- monoclinic SnPtSe₄ in P2/m, 600 K: r2SCAN+rVV10 median mean free path Λ of thermal energy carriers 29 nm, median heat-carrier speed 2.3 km s⁻¹, thermal-conductivity-weighted median phonon lifetime 11 ps
- monoclinic In₂CaBa₂P₄ in C2/m, 600 K: r2SCAN+rVV10 median mean free path Λ of thermal energy carriers 13 nm, median heat-carrier speed 2.1 km s⁻¹, thermal-conductivity-weighted median phonon lifetime 5.7 ps
- fluorite CaF₂, 300 K: DFT (r2SCAN) median mean free path Λ of thermal energy carriers 9.4 nm, median heat-carrier speed 3.6 km s⁻¹, thermal-conductivity-weighted median phonon lifetime 2.2 ps
- cubic In₇Pt₃ in Im-3m, 300 K: DFT (r2SCAN) median mean free path Λ of thermal energy carriers 41 nm, median heat-carrier speed 1.9 km s⁻¹, thermal-conductivity-weighted median phonon lifetime 23 ps